First-principles data

crystal	space group	system	method	result
MgCdZn3S5	R3m	-1% biaxial strain in the (0001) plane	r2SCAN+D4	E_strain 1.750 meV atom⁻¹; half-trace of the in-plane stress tensor (compression negative) -1.348 GPa
Cd5STe4	I-4	+3.38% shear strain between [001] and [110]	Stillinger-Weber (force field)	E_strain 3.022 meV atom⁻¹; tangential stress 0.893 GPa
HgZnSSe	R3m	(0001) biaxial strain, ε = -1%	Stillinger-Weber (force field)	E_strain 1.729 meV atom⁻¹; half-trace of the in-plane stress tensor (compression negative) -1.152 GPa
CuPt-ordered In0.5Ga0.5P	-	(10-10) biaxial strain, ε = +1%	BEEF-vdW	E_strain 1.862 meV atom⁻¹; half-trace of the in-plane stress tensor (compression negative) 1.307 GPa